Calculated properties

We ran Boltzmann equation in r2SCAN+U on Fe3InO6 (Ia-3) (temperature: 300, grain: 50) (remark: without scattering by spins) and found that its mean lattice thermal conductivity at 300 K by the Boltzmann equation in r2SCAN+U is 6.27 W/(m K), its lattice thermal conductivity in its worst direction at 300 K by the Boltzmann equation in r2SCAN+U is 6.27 W/(m K), its ratio of the best direction's lattice thermal conductivity to the worst's at 300 K by the Boltzmann equation in r2SCAN+U is 1.00 and its mean lattice thermal conductivity in r2SCAN+U at 300 K in grains of 50 nm is 3.1 W/(m K). We ran Boltzmann equation in r2SCAN+U on CuBe2AlO4 (No. 164) (temperature: 300, grain: 20) and found that its mean lattice thermal conductivity at 300 K by the Boltzmann equation in r2SCAN+U is 85.42 W/(m K), its lattice thermal conductivity in its worst direction at 300 K by the Boltzmann equation in r2SCAN+U is 54.82 W/(m K), its ratio of the best direction's lattice thermal conductivity to the worst's at 300 K by the Boltzmann equation in r2SCAN+U is 1.84, its mean width of the phonons, as a share of their frequency, at 300 K by the Boltzmann equation in r2SCAN+U is 0.82 %, its share of the lattice thermal conductivity that is tunnelling between modes at 300 K by the Boltzmann equation in r2SCAN+U is 0.36 % and its mean lattice thermal conductivity in r2SCAN+U at 300 K in grains of 20 nm is 22.5 W/(m K). When WO3 (P63/m) (temperature: 300) is calculated with Boltzmann equation in r2SCAN+U, the mean lattice thermal conductivity at 300 K by the Boltzmann equation in r2SCAN+U is 6.13 W/(m K), the mean width of the phonons, as a share of their frequency, in r2SCAN+U at 300 K is 1.7 % and the share of the lattice thermal conductivity that is tunnelling between modes at 300 K by the Boltzmann equation in r2SCAN+U is 2.93 %. We ran Boltzmann equation in r2SCAN+U on MgNiO2 (No. 166) (temperature: 300, grain: 20) (remark: without scattering by spins) and found that its mean lattice thermal conductivity at 300 K by the Boltzmann equation in r2SCAN+U is 25.80 W/(m K), its lattice thermal conductivity in its worst direction at 300 K by the Boltzmann equation in r2SCAN+U is 22.69 W/(m K), its ratio of the best direction's lattice thermal conductivity to the worst's at 300 K by the Boltzmann equation in r2SCAN+U is 1.21 and its mean lattice thermal conductivity in r2SCAN+U at 300 K in grains of 20 nm is 9.7 W/(m K). We ran Boltzmann equation in r2SCAN+U on Mo2Si2O7 (No. 12) (temperature: 300) (remark: without scattering by spins) and found that its mean lattice thermal conductivity at 300 K by the Boltzmann equation in r2SCAN+U is 14.83 W/(m K), its lattice thermal conductivity in r2SCAN+U at 300 K in the worst direction is 13.2 W/(m K) and its ratio of the best direction's lattice thermal conductivity to the worst's at 300 K by the Boltzmann equation in r2SCAN+U is 1.29. We ran Boltzmann equation in r2SCAN+U on Sr2AgCu2V3O12 (No. 88) (temperature: 300) (remark: without scattering by spins) and found that its mean lattice thermal conductivity at 300 K by the Boltzmann equation in r2SCAN+U is 1.12 W/(m K), its lattice thermal conductivity in its worst direction at 300 K by the Boltzmann equation in r2SCAN+U is 0.97 W/(m K) and its ratio of the best direction's lattice thermal conductivity to the worst's at 300 K by the Boltzmann equation in r2SCAN+U is 1.24. When Pt2TiO6 (No. 136) (temperature: 300) is calculated with Boltzmann equation in r2SCAN+U, the mean lattice thermal conductivity at 300 K by the Boltzmann equation in r2SCAN+U is 29.90 W/(m K), the lattice thermal conductivity in its worst direction at 300 K by the Boltzmann equation in r2SCAN+U is 26.68 W/(m K), the ratio of the best direction's lattice thermal conductivity to the worst's at 300 K by the Boltzmann equation in r2SCAN+U is 1.36, the mean width of the phonons, as a share of their frequency, at 300 K by the Boltzmann equation in r2SCAN+U is 0.78 % and the share of the lattice thermal conductivity that is tunnelling between modes at 300 K by the Boltzmann equation in r2SCAN+U is 1.18 %. We ran Boltzmann equation in r2SCAN+U on ZnNi3O4 (No. 221) (temperature: 300, grain: 20) (remark: without scattering by spins) and found that its mean lattice thermal conductivity at 300 K by the Boltzmann equation in r2SCAN+U is 28.56 W/(m K), its lattice thermal conductivity in its worst direction at 300 K by the Boltzmann equation in r2SCAN+U is 28.56 W/(m K), its ratio of the best direction's lattice thermal conductivity to the worst's at 300 K by the Boltzmann equation in r2SCAN+U is 1.00 and its mean lattice thermal conductivity in r2SCAN+U at 300 K in grains of 20 nm is 7.0 W/(m K). When MgV2O5 (No. 63) (temperature: 300) is calculated with Boltzmann equation in r2SCAN+U (remark: without scattering by spins), the mean lattice thermal conductivity at 300 K by the Boltzmann equation in r2SCAN+U is 6.82 W/(m K), the lattice thermal conductivity in r2SCAN+U at 300 K in the worst direction is 4.94 W/(m K) and the ratio of the lattice thermal conductivity in r2SCAN+U at 300 K in the best direction to that in the worst is 1.6. When β-V2O5 (P21/m) (temperature: 300) is calculated with Boltzmann equation in r2SCAN+U+rVV10, the mean lattice thermal conductivity at 300 K by the Boltzmann equation in r2SCAN+U is 6.65 W/(m K), the lattice thermal conductivity in its worst direction at 300 K by the Boltzmann equation in r2SCAN+U is 2.49 W/(m K), the ratio of the lattice thermal conductivity in r2SCAN+U with dispersion forces at 300 K in the best direction to that in the worst is 4.6, the mean width of the phonons, as a share of their frequency, in r2SCAN+U with dispersion forces at 300 K is 2.4 % and the share of the lattice thermal conductivity that is tunnelling between modes at 300 K by the Boltzmann equation in r2SCAN+U is 8.00 %. Experimentally, V2O5 (Pmmn) has a thermal conductivity of 4.4 W/(m K) (298 K). We ran Boltzmann equation in r2SCAN+U on LiAg3Ni2O6 (No. 12) (temperature: 300) and found that its mean lattice thermal conductivity at 300 K by the Boltzmann equation in r2SCAN+U is 25.94 W/(m K), its lattice thermal conductivity in its worst direction at 300 K by the Boltzmann equation in r2SCAN+U is 21.77 W/(m K), its ratio of the best direction's lattice thermal conductivity to the worst's at 300 K by the Boltzmann equation in r2SCAN+U is 1.51, its mean width of the phonons, as a share of their frequency, at 300 K by the Boltzmann equation in r2SCAN+U is 0.93 % and its share of the lattice thermal conductivity that is tunnelling between modes at 300 K by the Boltzmann equation in r2SCAN+U is 1.14 %. When Ca2Co11O22 (P-1) (temperature: 300) is calculated with Boltzmann equation in r2SCAN+U (remark: without scattering by spins), the mean lattice thermal conductivity at 300 K by the Boltzmann equation in r2SCAN+U is 23.81 W/(m K), the lattice thermal conductivity in r2SCAN+U at 300 K in the worst direction is 1.93 W/(m K) and the ratio of the lattice thermal conductivity in r2SCAN+U at 300 K in the best direction to that in the worst is 19.3. When W4O7 (Fd-3m) (temperature: 300) is calculated with Boltzmann equation in r2SCAN+U (remark: without scattering by spins), the mean lattice thermal conductivity at 300 K by the Boltzmann equation in r2SCAN+U is 20.19 W/(m K), the lattice thermal conductivity in its worst direction at 300 K by the Boltzmann equation in r2SCAN+U is 20.19 W/(m K) and the ratio of the best direction's lattice thermal conductivity to the worst's at 300 K by the Boltzmann equation in r2SCAN+U is 1.00. When BaCu2O4 (No. 62) (temperature: 300) is calculated with Boltzmann equation in r2SCAN+U, the mean lattice thermal conductivity at 300 K by the Boltzmann equation in r2SCAN+U is 8.51 W/(m K), the lattice thermal conductivity in r2SCAN+U at 300 K in the worst direction is 1.94 W/(m K), the ratio of the lattice thermal conductivity in r2SCAN+U at 300 K in the best direction to that in the worst is 10.7, the mean width of the phonons, as a share of their frequency, in r2SCAN+U at 300 K is 1.9 % and the share of the lattice thermal conductivity that is tunnelling between modes at 300 K by the Boltzmann equation in r2SCAN+U is 7.47 %. We ran Boltzmann equation in r2SCAN+U on Ag2BiNi2(AsO4)3 (No. 142) (temperature: 300) (remark: without scattering by spins) and found that its mean lattice thermal conductivity at 300 K by the Boltzmann equation in r2SCAN+U is 1.66 W/(m K), its lattice thermal conductivity in its worst direction at 300 K by the Boltzmann equation in r2SCAN+U is 1.54 W/(m K) and its ratio of the best direction's lattice thermal conductivity to the worst's at 300 K by the Boltzmann equation in r2SCAN+U is 1.12. We ran Boltzmann equation in r2SCAN+U on NaCu3O2 (Ibam) (temperature: 300) and found that its mean lattice thermal conductivity at 300 K by the Boltzmann equation in r2SCAN+U is 3.51 W/(m K), its lattice thermal conductivity in its worst direction at 300 K by the Boltzmann equation in r2SCAN+U is 2.37 W/(m K), its ratio of the best direction's lattice thermal conductivity to the worst's at 300 K by the Boltzmann equation in r2SCAN+U is 1.95, its mean width of the phonons, as a share of their frequency, at 300 K by the Boltzmann equation in r2SCAN+U is 2.63 % and its share of the lattice thermal conductivity that is tunnelling between modes at 300 K by the Boltzmann equation in r2SCAN+U is 8.14 %. When barium nickelate (No. 62) (temperature: 300) is calculated with Boltzmann equation in r2SCAN+U, the mean lattice thermal conductivity at 300 K by the Boltzmann equation in r2SCAN+U is 15.26 W/(m K), the lattice thermal conductivity in r2SCAN+U at 300 K in the worst direction is 2.98 W/(m K), the ratio of the lattice thermal conductivity in r2SCAN+U at 300 K in the best direction to that in the worst is 13.3, the mean width of the phonons, as a share of their frequency, in r2SCAN+U at 300 K is 1.4 % and the share of the lattice thermal conductivity that is tunnelling between modes at 300 K by the Boltzmann equation in r2SCAN+U is 3.72 %. When CsK2Na3Mo6O12 (P-3m1) (temperature: 300) is calculated with Boltzmann equation in r2SCAN+U (remark: without scattering by spins), the mean lattice thermal conductivity at 300 K by the Boltzmann equation in r2SCAN+U is 10.63 W/(m K). We ran Boltzmann equation in r2SCAN+U on Mg2FeGaAl2O8 (No. 44) (temperature: 300) (remark: without scattering by spins) and found that its mean lattice thermal conductivity at 300 K by the Boltzmann equation in r2SCAN+U is 33.90 W/(m K), its lattice thermal conductivity in r2SCAN+U at 300 K in the worst direction is 32.9 W/(m K) and its ratio of the best direction's lattice thermal conductivity to the worst's at 300 K by the Boltzmann equation in r2SCAN+U is 1.09. When copper(II) selenite (No. 61) (temperature: 300) is calculated with Boltzmann equation in r2SCAN+U (remark: without scattering by spins), the mean lattice thermal conductivity at 300 K by the Boltzmann equation in r2SCAN+U is 4.12 W/(m K), the lattice thermal conductivity in its worst direction at 300 K by the Boltzmann equation in r2SCAN+U is 1.83 W/(m K) and the ratio of the best direction's lattice thermal conductivity to the worst's at 300 K by the Boltzmann equation in r2SCAN+U is 3.27. We ran Boltzmann equation in r2SCAN+U on Al3VO6 (No. 146) (temperature: 300, grain: 20) (remark: without scattering by spins) and found that its mean lattice thermal conductivity at 300 K by the Boltzmann equation in r2SCAN+U is 17.17 W/(m K), its lattice thermal conductivity in its worst direction at 300 K by the Boltzmann equation in r2SCAN+U is 17.05 W/(m K), its ratio of the best direction's lattice thermal conductivity to the worst's at 300 K by the Boltzmann equation in r2SCAN+U is 1.01 and its mean lattice thermal conductivity in r2SCAN+U at 300 K in grains of 20 nm is 6.8 W/(m K). When LiMoO2 (No. 166) (temperature: 300, grain: 20) is calculated with Boltzmann equation in r2SCAN+U (remark: without scattering by spins), the mean lattice thermal conductivity at 300 K by the Boltzmann equation in r2SCAN+U is 6.76 W/(m K), the lattice thermal conductivity in its worst direction at 300 K by the Boltzmann equation in r2SCAN+U is 4.32 W/(m K), the ratio of the best direction's lattice thermal conductivity to the worst's at 300 K by the Boltzmann equation in r2SCAN+U is 1.85 and the mean lattice thermal conductivity in r2SCAN+U at 300 K in grains of 20 nm is 4.4 W/(m K). We ran Boltzmann equation in r2SCAN+U on Tl3Ni4InO14 (No. 166) (temperature: 300) and found that its mean lattice thermal conductivity at 300 K by the Boltzmann equation in r2SCAN+U is 4.67 W/(m K), its mean width of the phonons, as a share of their frequency, at 300 K by the Boltzmann equation in r2SCAN+U is 2.01 % and its share of the lattice thermal conductivity that is tunnelling between modes at 300 K by the Boltzmann equation in r2SCAN+U is 12.25 %. When NiAu3O6 (No. 152) (temperature: 300, grain: 50) is calculated with Boltzmann equation in r2SCAN+U (remark: without scattering by spins), the mean lattice thermal conductivity at 300 K by the Boltzmann equation in r2SCAN+U is 15.35 W/(m K), the lattice thermal conductivity in its worst direction at 300 K by the Boltzmann equation in r2SCAN+U is 14.89 W/(m K), the ratio of the best direction's lattice thermal conductivity to the worst's at 300 K by the Boltzmann equation in r2SCAN+U is 1.05 and the mean lattice thermal conductivity in r2SCAN+U at 300 K in grains of 50 nm is 5.9 W/(m K).